{"formula": "SiH2F2/Mo(321)", "xc": "r²SCAN+rVV10//rev-vdW-DF2", "remark": "the same calculation in rev-vdW-DF2 missed its lab check on binding energies; some starts fell apart, so it may be short-lived", "harmonic free energy of adsorption at 10 Pa (200 °C) [eV]": -1.17, "harmonic free energy of adsorption at 10 Pa (300 °C) [eV]": -0.92, "harmonic free energy of adsorption at 10 Pa (400 °C) [eV]": -0.68}
{"formula": "RuF5/Ru(0001)", "xc": "optB88-vdW//rev-vdW-DF2", "remark": "the same calculation in rev-vdW-DF2 missed its lab check on binding energies", "harmonic free energy of adsorption at 10 Pa (200 °C) [eV]": -3.09, "harmonic free energy of adsorption at 10 Pa (300 °C) [eV]": -2.80, "harmonic free energy of adsorption at 10 Pa (400 °C) [eV]": -2.52}
{"formula": "SiH3Cl adsorbed on Si-terminated tetragonal MoSi2(112)", "xc": "r²SCAN+rVV10//rev-vdW-DF2", "remark": "the same calculation in rev-vdW-DF2 missed its lab check on binding energies", "harmonic free energy of adsorption at 10 Pa (200 °C) [eV]": 0.73, "harmonic free energy of adsorption at 10 Pa (300 °C) [eV]": 0.94, "harmonic free energy of adsorption at 10 Pa (400 °C) [eV]": 1.15}